Simulation summary

r2SCAN+rVV10 run on IrTeI (P21/m) finished: mean Bader basin volume (Ir) = 20.2 Å³, mean Bader basin volume (Te) = 30.3 Å³, mean Bader basin volume (I) = 33.2 Å³
r²SCAN run on SrBi2IrO6 (P21/c) finished: bulk modulus = 78 GPa
r²SCAN run on Cu7Ag (C2/m) finished: mean Bader basin volume (Cu) = 11.7 Å³, mean Bader basin volume (Ag) = 15.4 Å³
r²SCAN run on ZrNiRh2 (P4/mmm) finished: unscreened plasma energy of free electrons = 5.03 eV, least unscreened plasma energy over polarisations = 4.79 eV, lowest plasmon = 9.91 eV, sunlight absorbed by an opaque piece = 42 %, daylight through a 10 nm film = 15 %, width of hyperbolic range = 0.00 eV
r²SCAN run on VMo2 (Cmcm) finished: electrons per atom (filled shells, V 3d) = 3.8, band centre from the Fermi level (filled shells, V 3d) = -1.68 eV, electrons per atom (filled shells, Mo 4d) = 5.3, band centre from the Fermi level (filled shells, Mo 4d) = -2.56 eV
r²SCAN run on LaMgSn (P63/mmc) finished: quadrupole coupling size (Mg) = 9.13 MHz, highest NQR line (Mg) = 2.74 MHz, field gradient Vzz (Sn) = 3.54 ×10²¹ V/m², field gradient's asymmetry (Sn) = 0.00
r²SCAN run on Cu4(PO4)3 (P-1) finished: volume = 12.3 Å³ per atom
r2SCAN+rVV10 run on Ga2Te3 (P21/c) finished: electrons per atom (filled shells, Ga 4s) = 1.2, band centre from the valence band top (filled shells, Ga 4s) = -6.99 eV, electrons per atom (filled shells, Ga 4p) = 1.9, electrons per atom (filled shells, Te 5s) = 1.7, band centre from the valence band top (filled shells, Te 5s) = -10.90 eV, electrons per atom (filled shells, Te 5p) = 4.2
r²SCAN run on ordered Cd0.75Zn0.25F2 (Pm-3m) finished: field gradient Vzz (Cd) = 2.14 ×10²¹ V/m², field gradient's asymmetry (Cd) = 0.00, field gradient Vzz (Zn) = 0.00 ×10²¹ V/m², field gradient Vzz (F) = 1.69 ×10²¹ V/m², field gradient's asymmetry (F) = 0.00
r²SCAN run on Sr3Ca12Al (P4/mmm) finished: elastic constant (C11) = 24.3 GPa, elastic constant (C12) = 12.5 GPa, elastic constant (C13) = 15.1 GPa, elastic constant (C33) = 23.5 GPa, elastic constant (C44) = 16.9 GPa, elastic constant (C66) = 16.1 GPa
r²SCAN run on LaRuRh2Ga4 (R-3m) finished: wavelength (dip in reflectance) = 580 nm, reflectance (dip in reflectance) = 44 %
r2SCAN+rVV10 run on K3AlS3 (C2/m) finished: volume = 27.9 Å³ per atom
r²SCAN run on Ni9Ga2As (P4/mmm) finished: mean Bader charge (Ni) = -0.09 e, mean Bader charge (Ga) = 0.46 e, mean Bader charge (As) = -0.15 e
r²SCAN run on Mg6AuIn2 (P-62m) finished: elastic constant (C11) = 102 GPa, elastic constant (C12) = 32.9 GPa, elastic constant (C13) = 32.3 GPa, elastic constant (C33) = 66.0 GPa, elastic constant (C44) = 17.8 GPa
r²SCAN run on Sc6ZnSb2 (P-62m) finished: nearest neighbours (Sc–Zn) = 2.74 Å, nearest neighbours (Sc–Sb) = 2.96 Å
r²SCAN run on TaNb6V (Cmmm) finished: volume = 17.6 Å³ per atom